Calculated properties

Dy2ScAlTeSe5 (space group Cm) by r2SCAN+D4 → D_calc 6.45 g/cc, decomposition energy ΔE_d (compound minus competing phases) 60 meV atom⁻¹
VBiO3 (space group No. 14) by r2SCAN+U → minimum optical phonon frequency at q = 0 31 cm⁻¹